First-principles data

* M'-YTaO4 in P2/c, +0.5% uniaxial strain along [010]: PET-OMAD-S (machine-learned potential) strain energy per atom 0.137 meV per atom, tension-positive uniaxial stress 0.705 GPa
* BaHf$_2$O$_6$Sr in Fm$\bar{3}$m, cubic: MS2 (remark: doubtful) m$_h$* (harmonic average over directions) 1.232 mₑ
* Ge$_3$Pt$_7$Si$_5$Ti in Pm, monoclinic: LDA formation energy -0.60 eV per atom
* InGaAlN3 in Cm: PBE (remark: doubtful) m$_h$* (harmonic average over directions) 0.457 mₑ